Crystal  Space group  Theory  Result
monoclinic IrH2Br6  C2/c, #15  hybrid DFT (HSE06)  calculated lowest direct bandgap 0.96 eV
monoclinic BaAl2TiO6  C2/c, #15  hybrid DFT (HSE06)  calculated lowest direct bandgap 5.83 eV; calculated band gap in the presence of spin-orbit coupling 5.83 eV
Ba5GaRh2O11  Pnma  hybrid DFT (HSE06)  calculated lowest direct bandgap 1.20 eV
Pb2InGaS5  Cmc21  DFT (r2SCAN)  calculated lowest direct bandgap 1.77 eV; calculated band gap in the presence of spin-orbit coupling 1.21 eV